First-principles data

At the PBEsol level, Al1 F1 K2 O2 in P-3m1 shows a bulk modulus B0 of 95 GPa.
According to MACE-MPA-0 (machine-learned potential), As1 Na1 O6 Ti2 in C2/m has a bulk modulus B0 of 70 GPa.
According to PBEsol, LiNbOsSi in F-43m has a bulk modulus B0 of 207 GPa.
According to SevenNet-0+D3(BJ) (machine-learned potential), Ca3 Cd1 Cl4 F4 in Pm has a bulk modulus B0 of 28 GPa.
According to PET-OMAD-S (machine-learned potential), K2CdBr4 in C2/m has a bulk modulus B0 of 16 GPa.
At the HSE12 level, La1 Pt1 Te1 in P-6m2 shows a bulk modulus B0 of 95 GPa.
At the PET-MAD-S 1.6 (machine-learned potential) level, Ba1 Ra1 S6 Sr4 in C2/m shows a bulk modulus B0 of 51 GPa.
At the PET-OMat-S (machine-learned potential) level, ordered HfSn0.5Si0.5O4 in Cmm2 shows a bulk modulus B0 of 210 GPa.
At the PET-OMat-S (machine-learned potential) level, Br3 F1 K2 V1 in Immm (remark: not the ground state) shows a bulk modulus B0 of 24 GPa.
At the MACE-MPA-0 (machine-learned potential) level, Al3 Fe1 Ir2 in P4/mmm shows a bulk modulus B0 of 231 GPa.
At the PBEsol level, Br6 Ge1 Pb1 Tl2 in R3 shows a bulk modulus B0 of 23 GPa.
At the HSE06 level, Ag1 In1 Zr2 in Pmmm shows a bulk modulus B0 of 103 GPa.